First-principles data

r²SCAN gives a (103) slab of alpha-CeIr₂Si₂ (Ir-terminated, with Si, pattern: 1 of 2 that end so beneath) a γ_surf of 1.68 J/m^2.